Computed values

crystal, symmetry, case, method, remark, result
ScIn3Al4N8, P3m1, "Ga substituting for In (site 3 of 3), 1 in 9", r2SCAN, -, cell parameter a 3.299 Å; c lattice constant 21.44 Å; avg. dopant–NN distance (4 neighbors) 1.933 Å; volume change per atom -1.449 %
LaBrI2, P21/m, "(010) surface, 11.4 Å film", vdW-DF2, doubtful: it includes the strain energy of another functional's geometry, surface energy γ 0.28 J m-2
RbScIn2Cl6, R3, "neutral In vacancy (site 1 of 2), 30-atom cell", N12, -, cell spin magnetic moment 0.998 μ_B; highest spin magnetic moment among all atomic sites 0.333 μ_B
ZrS2I2, #12, -, MACE-MPA-0+D3(BJ) (machine-learned potential), -, volume per atom 30.0 Å³/atom
In4As3Sb, #1, "neutral vacancy on the In sublattice (V_{In}) (site 5 of 5), 32-atom cell", HSE06, -, calculated max. energy gap near EF 0.342 eV
Hf3Cu2Al7, #12, "substitutional Ag impurity at the Cu site (Ag_{Cu}), 1 in 6", PBEsol, -, ΔE_sub 0.58 eV
Y2TeS, R3m, "(11-20) surface, 9.9 Å film", BLYP, doubtful: it includes the strain energy of another functional's geometry, surface energy γ 0.68 J m-2
CaIrGa3 (100), #107, 8.4 Å film, r2SCAN-L, -, average DOS within approximately ±0.2 eV of the Fermi level 0.543 states/eV per atom
SrLa2HfO6, #146, "neutral vacancy on the La sublattice (V_{La}) (site 1 of 2), 40-atom cell", AM05, -, calculated max. energy gap near EF 3.744 eV; calculated occupied-unoccupied gap 0.443 eV
HfZrCS, R3m, "(11-20) surface, 5.0 Å film", r2SCAN, -, average DOS within approximately ±0.2 eV of the Fermi level 0.413 states/eV per atom
Bi3AsTe3, #11, -, PBEsol, -, minimum nearest-neighbour distance 2.894 Å
NiAu8 (001), #139, 6.0 Å film, PBEsol, -, surface energy γ 1.31 J m-2